Calculated properties

Calculations on monoclinic In₃Ga₄AlN₈ [No. 6] with DFT (PBE) yield a ⟨d⟩ from the N site to its 4 NNs of 2.046 Å. With DFT (PBE), we obtain for monoclinic InGaAl₂N₄ [No. 8] a ⟨d⟩ from the N site to its 4 NNs of 1.995 Å.